thermal atomic layer deposition of Ru on Ru(10-11) using Ru(EtCp)2 and H<sub>2</sub>O, doses: 10 Pa for 2 s then 100 Pa for 10 s, with 5 s purges by a mean-field microkinetic model on r2SCAN+rVV10//rev-vdW-DF2 (worse than guessing on published processes) (remark: this model missed its lab check; the model has no sink for the precursor's carbon, so any that stays limits growth) → T<sub>min</sub> of the ALD window (scan range 50–400 °C) 300 °C